How well do first-principles methods describe svabite (Ca5(AsO4)3F)?

Density: calculated: r2SCAN meta-GGA 3.72 g/cm³ | experiment: 3.52 g/cm³ (svabite, natural mineral, specific gravity); 3.708 g/cm³ (svabite, calculated from X-ray cell); 3.695 g/cm³ (svabite)